* gaseous phosphorus pentafluoride (PF5), P atom (bonded to 5 F), free gas-phase molecule: r2SCAN+rVV10 shortest bond length P-F 1.54 Å, longest bond length P-F 1.58 Å